an optimally tuned hybrid (PBE-based) predicts that tetragonal CuGaI4 (I-4) has a tuned percentage of short-range HF exchange of 42.7 % and a Wannier spread Ω of the orbital used for tuning of 2.33 Å².
an optimally tuned hybrid (PBE-based) predicts that monoclinic NaLaS2 (P2/m) has a tuned percentage of short-range HF exchange of 34.5 % and a Wannier spread Ω of the orbital used for tuning of 2.27 Å².